compound  symmetry  case  method  remark  result
free-standing (100) slab of polar orthorhombic (Pca21) HfO2 with 6 cation layers  -  polar axis c, with 2 × (O replaced by 2 F) on each face per 25 Å² cell  r2SCAN+rVV10  not checked against measurements  mean bond length in cation plane 1 from each surface, averaged over both sides 2.080 Å; mean bond length in cation plane 2 from each surface, averaged over both sides 2.134 Å; mean bond length in cation plane 3 from each surface, averaged over both sides 2.132 Å
amorphous SiO2 with 4.1 OH per nm²  -  MoCl5 adsorbed on a full inhibitor layer of dichlorodimethylsilane (bound by SiMe2Cl2 + H* → SiC2H6Cl* + HCl; 2.8 per nm²), less one molecule per cell,, 1.45 nm² cell  transition-state theory on HSE06-D3(BJ)//r2SCAN+rVV10  not checked against measurements; one patch of a glass that a learned potential made; the slab has a lower form; with estimated vibrations  activation energy for molecular desorption from the Arrhenius equation at 400 °C 0.71 eV; log10 of the molecular desorption rate constant in s⁻¹ at 250 °C 9.7; log10 of the molecular desorption rate constant in s⁻¹ at 400 °C 11.3; log10 of the molecular desorption rate constant in s⁻¹ at 550 °C 12.2
otherwise H-passivated 4H-SiC(000-1) surface with bilayer-high steps  -  reaction SiHCl3(g) → SiHCl2* + Cl* (dissociative adsorption) at two neighbouring atoms of a step's edge (bare Si and bare Si), 2.62 nm² cell  transition-state theory on r2SCAN+rVV10  this method missed its lab check on barriers; a lower path may exist; a spin crossing wasn't calculated; its electronic state is in doubt  log k (base 10, s⁻¹) referenced to the adsorbed state, T = 1100 °C 11.4
unsupported ultrathin film of alpha-phase Al2O3 (corundum, R-3c) consisting of 12 cation layers parallel to (10-10)  -  indexed on a 4.8 × 4.8 × 13.0 Å cell, with 3 NH3 taken up on each face per 62 Å² cell  PBEsol on r2SCAN+rVV10 geometries  not checked against measurements  surface energy γ (mean of both faces, relative to the crystal and free NH3 at 0 K) 1.07 J m⁻²; energy above the bulk α polymorph (corundum, R-3c) plus free NH3 at 0 K 171.4 meV per cation; binding energy per adsorbed NH3 relative to the pristine film (negative for favorable binding) -1.569 eV
adsorbed CHC(CH)O on Ru(10-15)  -  -  RPBE//rev-vdW-DF2  the same calculation in rev-vdW-DF2 missed its lab check  E_form (ref. CH4(g), H2O(g), H2(g)) 4.30 eV
clean Co(0001)  -  MoO2Cl2 adsorbed, 0.84 nm² cell  rev-vdW-DF2//r2SCAN+rVV10  this method missed its lab check on desorption  molecular adsorption energy, E(surface + molecule) − E(surface) − E(molecule) -2.22 eV
Mo on Ti's site in amorphous Ru50Ti50  -  mean over sites  PBEsol on r2SCAN geometries  not checked against measurements; a learned potential made the glass; only 1 site gave a value; sites were chosen for an easy hop of the host's atom  hopping barrier to a neighbouring vacant Ti site 2.12 eV
Si0.5Ge0.5(100)-(2×1), with one Cl on each dimer atom  -  recoil ejection of GeCl from the surface, kick along the outward normal to the group GeCl as a whole, which has 1 Ge-Ge and 2 Ge-Si bonds to the surface and whose Ge lies 2.07 Å below the highest atom, 1.22 nm² cell at 0 K, one trajectory after a recoil of 7.664 eV  r2SCAN molecular dynamics  -  maximum restoring force on GeCl 3.97 eV/Å; distance risen by the GeCl when the restoring force peaks 1.13 Å; angle of departure from the surface normal as the recoiling GeCl comes clear 16 deg; lateral KE of the ejected GeCl as it comes clear 0.07 eV; ro-vibrational KE of GeCl upon detachment from the surface 0.25 eV; slab KE as the GeCl fragment clears the surface 0.75 eV
normal Si-Si bond near the interface between SiO2 and Si0.75Ge0.25(001) strained to the Si lattice constant  -  1.6 Å into the Si0.75Ge0.25 from interface 1, total charge 0, reaction: Si-Si + HF → Si-F + H-Si  r2SCAN + transition-state theory with a kT/h prefactor  one path at one site in one model; the products have a lower arrangement; not checked against measurements  common logarithm of the zero-point-corrected back-reaction rate in s⁻¹ at 125 °C -6.4; common logarithm of the zero-point-corrected back-reaction rate in s⁻¹ at 400 °C 1.7
one adsorbed Mo atom on an Al(110) substrate  -  -  r2SCAN+rVV10  the adatom is metastable, as it's lower once it enters or rearranges the surface  energy change when the adatom swaps with a surface atom -1.280 eV
gas-phase dissociative ionization e⁻ + BMe2(SMe) → BMe(SMe) + CH3⁺ + 2 e⁻  -  -  CCSD(T)//ωB97X-D3(BJ)  not checked against measurements  thermodynamic energy threshold E_thr at 0 K 14.11 eV
low-density amorphous InGaZnO4 (5.53 g/cm³)  -  Ga atom (neighbours O at 1.85, 1.88 and 1.88 Å; H at 1.55 Å; nearest metal Zn at 3.09 Å; 1.55 Å from the defect) at an O vacancy holding one H (charge -1; as H on metal; the missing O was bonded to 1 Ga and 2 Zn; nearest metals Ga at 1.6 Å, Zn at 2.4 Å, Zn at 2.8 Å, Zn at 3.3 Å and Ga at 3.3 Å)  HSE06 on r2SCAN geometries  such values missed their lab check; a learned potential made the glass; metals trap two of the electrons, and in HSE06 such forms are almost never as stable as charge +1  ⁷¹Ga quadrupolar coupling constant C_Q -25.6 MHz; quadrupolar asymmetry 0.05
amorphous InGaZnO_x (In/Ga/Zn molar ratio 1/1/2)  -  O atom (bonded to 2 Ga and 1 Zn at 1.82 to 1.99 Å), defect-free, quenched sample 2  LAK on r2SCAN geometries  such values missed their lab check; a learned potential made the glass  ¹⁷O NMR quadrupolar coupling parameter C_Q 5.15 MHz
CH3N(CH3)CH2CHN(CH3)CH3(ads) → CH3N(CH3)CH2CHN(CH2)CH3(ads) + H(ads) on Si-terminated NiSi2(111)  -  -  RPBE//rev-vdW-DF2  not checked against measurements  surface reaction energy ΔE, each adsorbate in its own cell 0.14 eV
wz-Ga0.75Sc0.25N with a cation-site Gd concentration of 2.08%  -  stress-free, one quasi-random Ga35Sc12GdN48 cell  hybrid DFT (HSE06)  not checked against measurements  lattice parameter a 3.286 Å; unit-cell edge c 5.214 Å
dipolar dissociation (DD) channel e⁻ + Sc(SH)3 → [SH]⁻ + [Sc(SH)2]⁺ + e⁻ (gas phase)  -  -  B2GP-PLYP-D3(BJ)//ωB97X-D3(BJ)  not checked against measurements  thermodynamic energy threshold E_thr at 0 K 8.52 eV
gas-phase reaction CH2ICHO → CH2CHO + I  -  -  CCSD(T)//PBE0-D3(BJ)  -  Δ_rH(298 K) 198.4 kJ/mol
free-standing (101) slab of polar orthorhombic (Pca21) Hf0.5Zr0.5O2 with 8 cation layers  -  polar axis c, Hf and Zr in alternate planes, with 3 × (O replaced by NH) on each face per 37 Å² cell  HSE06 on r2SCAN+rVV10 geometries  this method missed its lab check; it may have no barrier to the lower form; sensitive to the arrangement of H; only metastable; the k-mesh can miss a band edge  ionisation energy I from bulk E_v at the surface with positive bound charge 5.72 eV; IP (bulk VBM, P⁻ surface) 7.71 eV
an isolated pair of neutral Fe and Ir atoms  -  lowest electronic state found, classical scattering by the repulsive part of the potential, by centre-of-mass energy  scalar-relativistic LDA  not checked against measurements  diffusion cross-section Q⁽¹⁾ at E = 100 eV 3.93 Å²; diffusion cross-section Q⁽¹⁾ at E = 300 eV 2.65 Å²; diffusion cross-section Q⁽¹⁾ at E = 1000 eV 1.56 Å²; diffusion cross-section Q⁽¹⁾ at E = 3000 eV 0.875 Å²
Al4Ca  I4/mmm  -  RPBE + Boltzmann transport  the same calculation in r2SCAN missed its lab check  ρ_a(373 K), phonon-limited 24.9 uOhm cm; phonon-limited electrical resistivity along c at 373 K 67.9 uOhm cm; phonon-limited electrical resistivity at 373 K, averaged over directions 31.6 uOhm cm
gas-phase ion-pair formation e⁻ + TaCl3(OtBu) → TaCl2(OtBu)⁺ + Cl⁻ + e⁻  -  -  B2GP-PLYP-D3(BJ)//ωB97X-D3(BJ)  not checked against measurements  thermodynamic energy threshold E_thr at 0 K 7.36 eV
Al3Ni2  P-3m1  oxygen displaced off-center from the aluminum lattice site, the 1a Al site  DFT (PBEsol)  not checked against measurements  formation energy relative to the most stable O site in the extreme Ni-rich limit, where a native defect has zero formation energy 3.07 eV; formation energy relative to the most stable O site in the extreme Al-rich limit, where a native defect has zero formation energy 4.60 eV; relative formation energy of O (most stable site = 0) at chemical potentials midway between the two limits 3.83 eV
baddeleyite (ZrO2)  -  pair made of substitutional C on the O site and substitutional C on the O site, charge 0, at a 4-fold site of O and a 3-fold site of O, C1 symmetry, atom: the other of the defect's two C, with 1 C and 3 Zr as neighbours  DFT (r2SCAN)  -  ω_E (stiffest axis, all other atoms clamped) 1010 cm⁻¹; single-atom vibrational frequency along the axis of intermediate stiffness with all other atoms frozen 718 cm⁻¹; single-atom vibrational frequency in the softest direction with all other atoms frozen 372 cm⁻¹
pair of neutral Br and Hf atoms in vacuum  -  lowest electronic state found, spin-unrestricted  scalar-relativistic r2SCAN  -  difference between the numbers of majority- and minority-spin electrons at 1.4 Å 1; difference between the numbers of majority- and minority-spin electrons at 1.5 Å 1; difference between the numbers of majority- and minority-spin electrons at 1.6 Å 1; difference between the numbers of majority- and minority-spin electrons at 1.8 Å 1; difference between the numbers of majority- and minority-spin electrons at 2 Å 1; difference between the numbers of majority- and minority-spin electrons at 2.2 Å 1